TiSn2Pt2Se10 (titanium tin platinum selenide) (C2/m) by rev-vdW-DF2 → density of states within about 0.4 eV of the Fermi level 0.212 states/eV per atom
Ag6Ni2RhAu3 (Cmmm) by r²SCAN → mean distance from Rh to its 12 nearest neighbours 2.744 Å
CuGaCl2I2 (P1), Br substituting for Cl (site 1 of 2), 1 in 12 by GGA-PBEsol → substitution energy 0.2 eV
karrooite (MgTi2O5) (Cmcm), Fe_Mg defect, site fraction 1/6 by DD-RSH-CAM → theoretical gap between filled and empty levels 3.324 eV, net spin moment of the cell 4 μB, largest spin moment on one atom 3.756 μB
intermetallic InGa4Bi (P6/mmm) by GGA-PBEsol (remark: doubtful) → density of states within about 0.2 eV of the Fermi level 0.343 states/eV per atom
MgCd5Y3Ag3 (Imm2) by GGA-PBEsol → theoretical band gap 0.0 eV
Hf3Sn2Se5Te5 (P1), neutral Te vacancy (site 3 of 5), 30-atom cell, from the pure elements by optB88-vdW (remark: doubtful: it includes the strain energy of another functional's geometry) → formation energy 2.0 eV
intermetallic Ir4Rh4Ni, slab model of the (110) surface, approximately 11 Å thick, indexed in the unit cell of the ordered structure by HSE06 → density of states within about 0.2 eV of the Fermi level 0.775 states/eV per atom